compound, space group, system, functional, formation energy per atom [eV atom⁻¹]
Tb2CoGa8, P4/mmm, -, DFT-r2SCAN, -0.50
ZrPdF6, R-3, -, DFT-r2SCAN, -3.02
YHf3N4, R-3m, -, DFT-r2SCAN, -1.92
SrBi3O6, R-3, -, r2SCAN+rVV10, -1.59
Fe5P4O16, P-1, -, r2SCAN+U, -2.14
K4Nb3O10, I4/mmm, -, DFT-r2SCAN, -2.57
Fe4SrSb12, Im-3, without spin polarization, DFT-r2SCAN, -0.06
In3Ca4Li, R-3m, -, DFT-r2SCAN, -0.48
MnMgLa2O6, R-3, -, r2SCAN+U, -3.20
AlCaLiN2, P21/c, -, r2SCANh, -1.23
Rh2Mn2MgO8, Imm2, -, r2SCAN+U, -1.70
ordered Sn0.5Ge0.5O2, Cmmm, -, r2SCAN+rVV10, -1.88